We ran DFT (PBE) on orthorhombic Na₆Cl₅I [Cmmm] (biaxial ε∥ = +0.5%, (001) plane) and found that its electron effective mass is 0.37 m₀.

We ran hybrid DFT (HSE06) on a sheet of ZnCl₂ and found that its electron affinity (EA) is 3.0 eV.

We ran DFT (PBEsol) on MnFe2Ni9 [Cmmm] (+1.6% biaxial strain in the (001) plane) and found that its volume is 11 A^3/atom.

We ran LAK on monoclinic HfTiMo₂Si₄ [Pm] (remark: doubtful: it includes the strain energy of another functional's geometry) and found that its heat of formation is -0.4 eV atom⁻¹.

We ran DFT (PBEsol) on tetragonal TiVCN [P4/mmm] (under uniaxial strain of +3% in the [001] direction, other dimensions fixed) (remark: doubtful) and found that its E_strain is 16.74 meV/atom.

We ran DFT (PBE) on tetragonal TiCoCuAl [P4mm] and found that its a-axis length is 2.837 Å, its cell length c is 6.527 Å, its crystal density is 6.236 g/cm^3 and its mean distance to the closest neighbouring atom is 2.523 Å.

We ran WC on monoclinic InAl₃O₆ [Cm] (-2.25% biaxial strain parallel to (100), zero out-of-plane strain) and found that its hole effective mass mh* harmonically averaged over directions is 2.610 m₀.

We ran MACE-MPA-0 (machine-learned potential) on hexagonal Sn₃N₄ [P6₃/m] (at 20 GPa, starting from the P63/m structure) and found that its volume is 15 A^3/atom.

When rhombohedral CrCo₃ [R-3m] is calculated with PET-OMat-S (machine-learned potential), the bulk modulus K is 162 GPa.

We ran DFT (r2SCAN) on cubic AgCaLaTeO₆ [F-43m] (remark: doubtful) and found that its hole effective mass mh* harmonically averaged over directions is 0.738 m₀.

We ran DFT (PBE) on orthorhombic YCuOS [Pmm2] (biaxial ε∥ = +2.4%, (001) plane) and found that its E_strain is 11.10 meV/atom and its mean in-plane stress (negative in compression) is 4.361 GPa.

We ran PET-MAD-S 1.6 (machine-learned potential) on rhombohedral Y₂ScAlN₄ [R3m] and found that its volume is 12 A^3/atom.